Task: estimate the DFT-PBEsol result for non-crystalline Ru65Ti35 (formed by rapid cooling of the melt) (remark: one sample is partly crystalline; a learned potential made the glass).
Answer: minimum Ti–Ti pair distance r_min 2.57 angstrom, minimum Ti–Ru pair distance r_min 2.30 angstrom and minimum Ru–Ru pair distance r_min 2.37 angstrom